* 4H-silicon carbide [P6$_{3}$mc], Rh in an interstitial position, 4H polytype, charge +1, spin 1, about C3v symmetry, nucleus: Rh with 6 Si at 2.17 to 2.58 Å and 6 C at 2.18 to 2.33 Å, part of the defect and with the most spin: DD-PBE0 on HSE06 geometries (remark: the ground state is unsure) net spin on the atom (in its Voronoi cell) 1.051 electrons
* diamond cubic silicon, complex formed by a Te substitutional and a Pt substitutional, charge +1, spin 1/2, about Cs symmetry, nucleus: Pt with 3 Si at 2.32 to 2.33 Å and 1 Te at 2.59 Å, part of the defect and with the most spin: DD-PBE0 on HSE06 geometries net spin on the atom (in its Voronoi cell) 0.210 electrons